Computed values

Dissolved Mg in ScAl [Pm-3m] (rich limits set by the pure elements or spontaneous vacancies, ignoring other compounds) was studied in RPBE on r²SCAN geometries (remark: the same calculation in r2SCAN missed its lab check; this route is in doubt), where its activation energy for Sc-vacancy-mediated diffusion at equilibrium under Sc-rich conditions, referenced to the most stable site equals 3.56 eV, its equilibrium activation energy for diffusion by the Al vacancy mechanism, relative to its most stable site (Sc-rich limit) equals 2.91 eV, its equilibrium activation energy for diffusion by the Sc vacancy mechanism, relative to its most stable site (Al-rich limit) equals 1.52 eV and its activation energy for Al-vacancy-mediated diffusion at equilibrium under Al-rich conditions, referenced to the most stable site equals 4.33 eV.